* amorphous InGaZnO4, O atom (bonded to 2 In and 1 Zn; 3.30 Å from the defect) at an O vacancy (charge +2; the missing O was bonded to 2 In and 1 Zn; nearest metals In at 2.2 Å, Ga at 2.4 Å, Zn at 2.7 Å, Ga at 3.0 Å and In at 3.0 Å): r2SCAN (remark: not checked against measurements; a learned potential made the glass; without the cell's charged background, about 0.2 eV higher per unit of positive charge; with the core hole its sign may differ) initial-state O 1s core-level shift (CLS) from the mean O binding energy in the defect-free film -0.53 eV, initial-state oxygen 1s core-electron binding energy minus that of the same atom without the defect 0.11 eV
* amorphous In-Ga-Zn oxide (In:Ga:Zn = 1:2:1), O atom (bonded to 3 Ga; 2.96 Å from the defect) at interstitial H (charge -1; as a hydroxyl; nearest metals Ga at 2.4 Å, In at 2.5 Å, Ga at 3.0 Å, In at 3.3 Å and Ga at 3.3 Å): r2SCAN (remark: not checked against measurements; a learned potential made the glass; metals trap two of the electrons, and in HSE06 such forms are almost never as stable as charge +1; includes a lasting rearrangement of the glass; without the cell's charged background, about 0.2 eV higher per unit of positive charge; with the core hole its sign may differ) initial-state O 1s core-level shift (CLS) from the mean O binding energy in the defect-free film -0.20 eV, initial-state oxygen 1s core-electron binding energy minus that of the same atom without the defect 0.02 eV
* amorphous Ga-Zn oxide (Ga:Zn = 1:2), O atom (bonded to 1 Ga and 3 Zn; 3.25 Å from the defect) at an O vacancy (charge 0; the missing O was bonded to 2 Ga and 1 Zn; nearest metals Ga at 1.6 Å, Ga at 1.6 Å, Zn at 2.9 Å, Zn at 3.4 Å and Zn at 3.4 Å): r2SCAN (remark: not checked against measurements; a learned potential made the glass; includes a lasting rearrangement of the glass; with the core hole its sign may differ) initial-state O 1s core-level shift (CLS) from the mean O binding energy in the defect-free film 0.08 eV, initial-state oxygen 1s core-electron binding energy minus that of the same atom without the defect -0.47 eV